Computed values

compound & symmetry & theory & remark & formation energy [eV/atom] \\
\hline
AgLi2HF2 & P-3m1 & DFT-PBEsol & - & -1.42 \\
ZrTiN2 & C2/m & MACE-MPA-0 (machine-learned potential) & - & -1.70 \\
VBiCa2O6 & I4/m & DFT (LDA) & doubtful: it includes the strain energy of another functional's geometry & -2.44 \\
InAuMn6C2 & P4/mmm & DFT (r2SCAN) & doubtful: it includes the strain energy of another functional's geometry & -0.16 \\
Sr2Fe2F9 & P21 & PBE+U & - & -3.36 \\
Zr3VO8 & Pm-3m & DFT-PBEsol & - & -3.07 \\
Mo3TiCN3 & P3m1 & DFT (r2SCAN) & - & -0.77 \\
Bi2AlGa & P3m1 & SCAN & doubtful: it includes the strain energy of another functional's geometry & 0.01 \\